Calculated properties

Ba2SnVO6 (I4/mmm, #139) was studied in HSE06, where its electronic permittivity equals 4.77, its refractive index equals 2.18, its birefringence equals 0.085, its reflectance below the gap equals 0.138 and its electronic polarisability equals 17.6 Å³ per formula unit.
P-type transport in AgGaTeSe (Cc, #9) was studied in HSE06+SOC, where its highest power factor over relaxation time (300 K) equals 6.6 ×10¹⁰ W/(m K² s), its highest power factor over relaxation time (600 K) equals 21 ×10¹⁰ W/(m K² s) and its highest power factor over relaxation time (900 K) equals 34 ×10¹⁰ W/(m K² s).
N-type carriers in SrZn(SeO4)2 (R-3, #148) was studied in HSE06+SOC, where its Seebeck coefficient at 900 K (doping 1e+18 per cm³) equals -535 μV/K, its Seebeck coefficient at 900 K (doping 1e+19 per cm³) equals -339 μV/K and its Seebeck coefficient at 900 K (doping 1e+20 per cm³) equals -157 μV/K.
Within r2SCAN, Cs2LiPO4 (Cmc21, #36) (remark: signs depend on the cell's orientation) is found to have an electrons' part of the Pockels coefficient (r33) of 0.99 pm/V, an electrons' part of the Pockels coefficient (r13) of -0.86 pm/V, an electrons' part of the Pockels coefficient (r51) of -0.88 pm/V, an electrons' part of the Pockels coefficient (r42) of 0.36 pm/V and an electrons' part of the Pockels coefficient (r23) of 0.36 pm/V.
Within r2SCAN, half-Heusler TiIrSb is found to have an electron Frohlich coupling of 0.351, an electron polaron binding of 11 meV, an electron polaron mass of 0.70 m_e, a hole Frohlich coupling of 0.434, a hole polaron binding of 14 meV and a hole polaron mass of 1.0 m_e.
CaAl2Ge2O8 (P-3) (at 300 K) was studied in r2SCAN, where its frequency below which heat is carried (50%) equals 65 cm-1 and its frequency below which heat is carried (90%) equals 185 cm-1.
Within HSE06+SOC, p-type transport in Cu2BeSnTe4 (I-4, #82) is found to have a highest power factor over relaxation time (with a coefficient of at least 100 microvolt per K, 600 K) of 16 ×10¹⁰ W/(m K² s).
Within r2SCAN+rVV10 and r2SCAN, SrMgTe2 (R-3m) is found to have a mean longitudinal polar phonon of 27 meV.